gas-phase dissociation iPrCpH → C5H5 (SMILES [C]1=CC=CC1) + iPr, parent molecule: 1-isopropylcyclopentadiene by r2SCAN-D4//ωB97X-D3(BJ) (remark: not checked against measurements) → ΔE_diss(0 K) 4.04 eV
amorphous InGaZnO4, O atom (neighbours Ga at 1.93 Å (which has 4 O), Zn at 1.95 Å (5 O), Ga at 1.97 Å (5 O)), defect-free, quenched sample 4, 1 eV broadening, energy scale calibrated to ZnO's measured peak by r2SCAN with a full core hole (remark: such values missed their lab check; a learned potential made the glass) → O K-edge absorption onset at a cross section of 0.25 Mb 531.88 eV, centre of gravity of the oxygen K-edge X-ray absorption spectrum over 528–548 eV 538.82 eV, X-ray absorption peak energy E_p (O K edge, 1st of 4 peaks) 534.3 eV, energy position of oxygen K-edge XANES peak 2 of 4 538.6 eV, hν at O K-edge XAS peak 3 of 4 541.5 eV, 4th peak energy in O K-XANES (of 4 peaks) 545.6 eV